Calculated properties

MoH2Cp adsorbed on Si-terminated hexagonal MoSi2(10-11) by r2SCAN+rVV10//rev-vdW-DF2 (remark: the same calculation in rev-vdW-DF2 missed its lab check) => formation energy, ΔE_form, using solid Mo, CH4 gas and H2 gas as references 3.99 eV
Cl on O's site in amorphous In-Ga-Zn oxide (In:Ga:Zn = 1:1:2), at an O site originally bonded to Ga at 1.90 Å, Zn at 2.08 Å, In at 2.09 Å, Zn at 2.25 Å, Fermi level at the conduction band minimum, against ½Cl2 and ½O2 by HISS (remark: a learned potential made the glass; not checked against measurements; one site in one model) => energy required to form the defect in charge state +1 2.22 eV
interstitial O2 molecule in InGaZnO4 (amorphous, 270 K/ps cooling), at a site beside a void where it rests at charge 0 as a triplet O2 molecule, with O bonded to no metal, and O bonded to no metal, Fermi level at the conduction band minimum, against O2 gas by HISS (remark: a learned potential made the glass; not checked against measurements, and a related check on crystals missed; without dispersion; one site in one model; includes a lasting rearrangement of the glass) => energy required to form the defect in charge state -1 -0.90 eV, energy required to form the defect in charge state -2 -2.29 eV
oxygen adatom on fluorine-precovered molybdenum (110) (7.1 × 10¹⁴ F atoms/cm²), 1.12 nm² cell by optB88-vdW//rev-vdW-DF2 (remark: the same calculation in rev-vdW-DF2 missed its lab check on clean surfaces) => formation energy referenced to gas-phase H2O and H2 -1.47 eV, coverage-induced change in adsorption energy from the clean surface (positive if weaker) 0.44 eV
CH3CH2CH adsorbed on the Co (0001) facet by optB88-vdW//rev-vdW-DF2 (remark: the same calculation in rev-vdW-DF2 missed its lab check) => formation energy referenced to gas-phase CH4 and H2 1.94 eV
Ni(cyclo[CCHCHCHCH]) adsorbed on Ni/Si-terminated NiSi(111) by r2SCAN+rVV10//rev-vdW-DF2 (remark: the same calculation in rev-vdW-DF2 missed its lab check) => formation energy, ΔE_form, using solid Ni, CH4 gas and H2 gas as references 5.05 eV
H(ads) on RuAl(100) (Al termination, F precoverage 14.9 nm⁻²), 1.07 nm² cell by optB88-vdW//rev-vdW-DF2 (remark: the same calculation in rev-vdW-DF2 missed its lab check on clean surfaces; the surface itself rearranges) => E_form (ref. H2(g)) -0.38 eV, coverage-induced change in adsorption energy from the clean surface (positive if weaker) -0.13 eV
CH3CH2CHC/RhAl(110) with mixed Al/Rh termination by optB88-vdW//rev-vdW-DF2 (remark: the same calculation in rev-vdW-DF2 missed its lab check) => formation energy referenced to gas-phase CH4 and H2 3.58 eV
CH3C(O)CHC(CH2)O* on the Si-terminated RhSi(011) surface (MnP structure type, axes b < a < c) by RPBE//rev-vdW-DF2 (remark: the same calculation in rev-vdW-DF2 missed its lab check) => formation energy E_f with respect to gaseous CH4, H2O and H2 5.96 eV
interstitial chlorine in amorphous indium gallium zinc oxide (In:Ga:Zn = 4:2:3), at a site where it rests at charge -1 as a chloride ion, with Cl bonded to Zn at 2.25 Å, In at 2.73 Å, Zn at 2.74 Å, Fermi level at the conduction band minimum, against ½Cl2 by HSE (remark: a learned potential made the glass; not checked against measurements; one site in one model) => energy required to form the defect in charge state -1 -0.26 eV
CHNH2 adsorbed on the Ir (111) facet by optB88-vdW//rev-vdW-DF2 (remark: the same calculation in rev-vdW-DF2 missed its lab check) => formation energy E_f with respect to gaseous CH4, NH3 and H2 0.29 eV
adsorbed cyclo[C(CH2CH3)(SiI)CHCHCHCH] on the Ni-terminated δ-Ni2Si(100) surface (axes b < a < c) by r2SCAN+rVV10//rev-vdW-DF2 (remark: the same calculation in rev-vdW-DF2 missed its lab check) => formation energy with CH4(g), SiH4(g), HI(g) and H2(g) as reference species 4.27 eV
Ni(CO)2(ads) on NiSi2(111) with Si termination by optB88-vdW//rev-vdW-DF2 (remark: the same calculation in rev-vdW-DF2 missed its lab check) => ΔE_form (ref. Ni(s), CH4(g), H2O(g), H2(g)) 2.75 eV
SiC adsorbed on the Ru (10-15) facet by RPBE//rev-vdW-DF2 (remark: the same calculation in rev-vdW-DF2 missed its lab check) => formation energy E_f with respect to gaseous CH4, SiH4 and H2 0.43 eV
CHNH2/CoSi2(110) with mixed Co/Si termination by RPBE//rev-vdW-DF2 (remark: the same calculation in rev-vdW-DF2 missed its lab check) => formation energy E_f with respect to gaseous CH4, NH3 and H2 1.54 eV
SiCl adsorbate on the silicon-terminated (111) face of TiSi2 in the C54 structure by r2SCAN+rVV10//rev-vdW-DF2 (remark: the same calculation in rev-vdW-DF2 missed its lab check) => formation energy E_f with respect to gaseous SiH4, HCl and H2 -0.91 eV